- trigonal AsGa3N5Sb3 (P3m1): r2SCAN+D3(BJ) atomic volume 17 Å³/atom
- cubic AsF6LiRb2 (Fm-3m), under uniaxial strain of -2.4% in the [001] direction: DFT-PBEsol atomic volume 15 Å³/atom